Simulation summary

CuBC4N4 (space group P-43m) by G0W0+BSE => binding energy of the lowest direct exciton 1.597 eV, energy of the lowest bright exciton 3.622 eV, onset of strong absorption (10 per μm) 3.497 eV, reflectance at 589 nm 9.665 %, refractive index at 589 nm 1.902